Within rev-vdW-DF2, ScAlN2 (No. 166) ((10-10) in-plane biaxial strain of -1%) is found to have a reciprocal of the direction-averaged inverse hole effective mass of 0.480 m0, a strain energy per atom of 3.208 meV per atom and an avg. in-plane stress (+ = tension) of -5.205 GPa.
low cristobalite (SiO2) (under uniaxial strain of +2% in the [110] direction, other dimensions fixed) was studied in DFT-PBE, where its reciprocal of the direction-averaged inverse hole effective mass equals 1.899 m0.
Within PBE+U, cubic ZrO2 is found to have a reciprocal of the direction-averaged inverse hole effective mass of 0.708 m0.
Sc3AlN4 (No. 12) was studied in GLLB-SC, where its reciprocal of the direction-averaged inverse hole effective mass equals 0.482 m0.
GeSiO4 (No. 109) (keeping the SnSiO4 lattice) was studied in optB88-vdW, where its reciprocal of the direction-averaged inverse hole effective mass equals 1.503 m0.
Within DFT-PBEsol, Ga3Al2N5 (No. 160) ((0001) biaxial strain, ε∥ = +1.5%, ε⊥ = 0) is found to have a reciprocal of the direction-averaged inverse hole effective mass of 0.528 m0, a strain energy per atom of 7.346 meV per atom and an avg. in-plane stress (+ = tension) of 7.019 GPa.
GaNbO4 (P-4m2) was studied in DFT (LDA), where its reciprocal of the direction-averaged inverse hole effective mass equals 1.101 m0.
rutile GeO2 was studied in DFT-PBE, where its reciprocal of the direction-averaged inverse hole effective mass equals 1.344 m0.
Within PBEsol+D3, Al2PSb (No. 156) (-1.5% axial strain in the [11-20] direction) (remark: doubtful: the gap is so narrow that the bands may be inverted) is found to have a reciprocal of the direction-averaged inverse hole effective mass of 0.267 m0.
Within rev-vdW-DF2, h-BN (P63/mmc) (-3% biaxial strain in the (0001) plane) (remark: doubtful) is found to have a reciprocal of the direction-averaged inverse hole effective mass of 0.937 m0.
Within DFT-PBE, BaPbSn2O6 (P4/mmm) (-1% uniaxial strain along [110]) (remark: doubtful) is found to have a reciprocal of the direction-averaged inverse hole effective mass of 1.481 m0.
Within DFT-PBE, SnSi7C8 (No. 160) (remark: doubtful: the gap is so narrow that the bands may be inverted) is found to have a reciprocal of the direction-averaged inverse hole effective mass of 0.615 m0.
SiGe5N8 (Pm) (-1% biaxial strain in the (010) plane) was studied in DFT-PBEsol (remark: doubtful), where its reciprocal of the direction-averaged inverse hole effective mass equals 1.716 m0 and its strain energy per atom equals 3.412 meV per atom.
Within DFT-PBE, Ca2TiGeN4 (No. 82) is found to have a reciprocal of the direction-averaged inverse hole effective mass of 2.025 m0.
Within DFT-PBEsol, MgV2O6 (No. 12) (+1.6% axial strain in the [100] direction) is found to have a reciprocal of the direction-averaged inverse hole effective mass of 3.195 m0, a strain energy per atom of 0.201 meV per atom and a longitudinal stress in uniaxial tension (+) or compression (−) of 0.511 GPa.
SrFe2TiO6 (No. 146) was studied in DFT-PBEsol (remark: doubtful), where its reciprocal of the direction-averaged inverse hole effective mass equals 1.860 m0.